Crystal & Case & Method & Remark & Lattice constant along the armchair axis [Å] & Lattice constant along the zigzag axis [Å] & Thickness between its outer atomic planes [Å] & Polar displacement of the metals along the armchair axis [Å] & In-plane 2D polarization [pC/m] & Effective charge of a metal atom over its polar displacement [e] \\
\hline
an SnS-type monolayer of GeSe & at +2% strain along the zigzag axis with the other axis held, relaxed from a polar start & DFT (LDA) & not checked against measurements & 4.026 & 3.991 & 2.61 & 0.247 & 276 & 5.6 \\